Si₄Sn₃Ge (#221) by PBEsol (remark: doubtful: the cell and its end members may not have kept one structure) => ΔH_mix relative to SiSn (Fm3̄m) and SiGe (Fm3̄m) 35.49 meV per atom